DFT results

According to HISS, manganese on the hafnium site in monoclinic hafnium oxide in P2₁/c (net spin 5 μB at charge +2 and 4 μB at charge +1) (remark: the spin is unsure; such values missed their lab check) has an emission linewidth at 0 K for electron capture by the +2 charge state of 0.50 eV.